Calculated properties

Within LDA, wurtzite aluminum phosphide(11-20) surface (P6_3mc, #186) (slab thickness = 9.7 Å) is found to have a surface energy of 1.06 J/m².
Within PET-MAD-S 1.6 (machine-learned potential), rhodium(3 1 1) surface (Fm-3m, #225) (slab thickness = 6.8 Å) is found to have a surface energy of 2.60 J/m².